Calculated properties

| compound | space group | case | theory | remark | energy of substitution [eV] |
|---|---|---|---|---|---|
| rhombohedral La2PoH4 | R-3m | point defect I_Po, 1 in 4 | r2SCAN+D4 | doubtful: it includes the strain energy of another functional's geometry | 0.05 |
| orthorhombic Ga5As3Te3 | Pmm2 | point defect Ge_Ga (next to 3 As and 1 Te), 1 in 15 | PET-OMAD-S (machine-learned potential) | - | 1.12 |
| Sc6RuTe2 | P31m | Se substituting for Te, 1 in 6 | r2SCAN | - | -0.49 |
| tetragonal ScIn | P4/mmm | point defect Hf_Sc, 1 in 16 | MS-B86bl | doubtful: it includes the strain energy of another functional's geometry | 0.71 |
| rhombohedral Ba4HfO6 | R-3c | point defect Sr_Ba (6-fold site), 1 in 16 | HSE06 | doubtful: it includes the strain energy of another functional's geometry | -0.64 |
| LiIrGa2 | Fm-3m | Sn substituting for Ga, 1 in 16 | PBEsol | - | 0.62 |
| Si | Ia-3 | Rh substituting for Si, 1 in 64 | SCAN+rVV10 | doubtful: it includes the strain energy of another functional's geometry | -0.36 |
| rhombohedral AgInSe2 (silver indium diselenide) | R-3m | point defect Sr_In, 1 in 7 | PBEsol | - | -2.54 |
| orthorhombic Ag3PSe4 | Pmn21 | point defect Ge_Ag (site 2 of 2), 1 in 12 | WC | doubtful: it includes the strain energy of another functional's geometry | 0.62 |
| monoclinic SnGe11 | C2 | point defect B_Ge (site 4 of 6), 1 in 22 | r2SCAN+SOC | doubtful: it includes the strain energy of another functional's geometry | 1.48 |
| Y4Rh3Pd | P4/mmm | Pt substituting for Rh (site 3 of 3), 1 in 12 | MACE-MPA-0 (machine-learned potential) | - | -0.73 |
| orthorhombic Nb2IrPdSi2 | Pmc21 | point defect Ge_Si (site 1 of 2), 1 in 8 | r2SCAN+SOC | doubtful: it includes the strain energy of another functional's geometry | 0.82 |
| tetragonal NbW3Mo2 | P4/mmm | point defect Mn_W (next to 8 W), 1 in 12 | r2SCAN | - | 0.74 |
| spinel zinc gallate | Fd-3m | point defect As_O, 1 in 16 | LDA | doubtful: it includes the strain energy of another functional's geometry | 7.20 |
| cubic TiNi2Sn | Fm-3m | point defect Ta_Ti, 1 in 8 | r2SCAN+SOC | - | 0.89 |
| tetragonal La4GeAs2 | I-42d | point defect Bi_Ge, 1 in 4 | PBEsol | - | -0.06 |
| Cr3Si-type Nb3Rh | - | point defect Co_Nb, 1 in 24 | r2SCAN+rVV10 | - | 1.10 |
| tetragonal CsCaHF2 | P4/mmm | point defect Bi_Ca, 1 in 6 | r2SCAN+rVV10 | - | 6.60 |
| YZrBi | I4/mmm | Sn substituting for Bi, 1 in 10 | PET-OMat-S (machine-learned potential) | - | -0.14 |
| tetragonal Nb5Te4 | I4/m | point defect Rh_Nb (12-fold site), 1 in 15 | HSE06 | doubtful: the cells may differ in a second way, such as a distortion that only some of them made, so their differences needn't come from the stated change | -0.35 |
| tetragonal BaAu2InBi | I-4m2 | point defect Ga_In, 1 in 5 | PBEsol | - | 0.13 |
| MgCd2SeTe2 | P1 | I substituting for Se (next to 2 Cd and 2 Mg), 1 in 6 | r2SCAN | - | 1.49 |
| Sn2OF5 | C2/m | Cl substituting for O, 1 in 4 | r2SCAN+rVV10 | - | 3.97 |
| cubic TaIrCu4 | F-43m | point defect Li_Cu, 1 in 16 | PBEsol | - | -0.09 |